Calculated properties

CBrN in P4/nmm, at 1.5 GPa / r²SCAN+D3(BJ) / volume 19.8 Å³/atom
WCr₂PtC in P4/mmm, tetragonal, +0.5% biaxial strain in the (001) plane / r²SCAN+rVV10 / volume 12.7 Å³/atom